[r²SCAN+rVV10] tetragonal NaPb2AcSe4 in I4/mmm: valence-band hole effective mass within the ab plane = 0.16 mₑ, m*h,∥c = 0.25 mₑ
[r2SCAN meta-GGA] orthorhombic NaAtO3 in Pnma: hole effective mass along the b axis = 2.7 mₑ, hole mass along the a-axis = 7.7 mₑ, m*h,∥c = 8.8 mₑ
[r2SCAN meta-GGA] monoclinic CsIrO4 in C2/c: m*h,∥c = 0.77 mₑ, hole effective mass along a* = 36 mₑ, hole effective mass along the b axis = 37 mₑ
[r²SCAN+U] Ni2CoV2O8 in Cmce: hole mass along the a-axis = 2.5 mₑ, m*h,∥c = 2.6 mₑ
[r²SCAN+rVV10] C12H18MoS6 in P-1: hole mass along an axis tilted 11° from [101] = 11 mₑ, hole mass along an axis tilted 28° from [10−1] = 15 mₑ
[r²SCAN+U] triclinic BiFeVO5 in P-1: mh at 6° to [001] = 10 mₑ, effective mass of holes at 13° to the b-axis = 16 mₑ
[r2SCAN meta-GGA] rhombohedral Li4CuH5 in R-3m: valence-band hole effective mass within the ab plane = 0.68 mₑ, m*h,∥c = 1.2 mₑ
[r²SCAN+rVV10] triclinic CoOs(NH3)6(SCN)6 in P-1: hole mass along an axis tilted 17° from [1−10] = 18 mₑ
[r²SCAN+U+rVV10] triclinic CsTiSn2Cl8 in P-1: hole mass along an axis tilted 10° from [01−1] = 3.4 mₑ, hole mass 21° off the bc-plane normal = 5.5 mₑ, hole mass along an axis tilted 14° from [1−1−1] = 16 mₑ
[r²SCAN+rVV10] orthorhombic Rb2KAuO2 in Pnnm: hole mass along the a-axis = 11 mₑ, m*h,∥c = 14 mₑ, hole effective mass along the b axis = 22 mₑ
[r²SCAN+U+rVV10] monoclinic Rb3K3CrCl8 in C2/m: hole effective mass at 13° from the a axis = 23 mₑ
[r²SCAN+rVV10] C2H10BGa in P212121: m*h,∥c = 15 mₑ, hole mass along the a-axis = 19 mₑ, hole effective mass along the b axis = 31 mₑ
[r²SCAN+U] monoclinic Y2NiCoO6 in P21/c: hole effective mass mh* at 10° from the (001) normal = 0.68 mₑ, hole effective mass along the b axis = 1.4 mₑ, hole effective mass at 10° from the a axis = 2.0 mₑ
[r²SCAN+rVV10] orthorhombic C7H8IN in P212121: m*h,∥c = 2.0 mₑ, hole effective mass along the b axis = 2.6 mₑ, hole mass along the a-axis = 5.2 mₑ
[r2SCAN meta-GGA] ZrSb4O12 in I4/mmm: valence-band hole effective mass within the ab plane = 5.7 mₑ, m*h,∥c = 4.4 mₑ
[r²SCAN+rVV10] orthorhombic C7H4Cu2N6 in P212121: m*h,∥c = 13 mₑ, hole effective mass along the b axis = 15 mₑ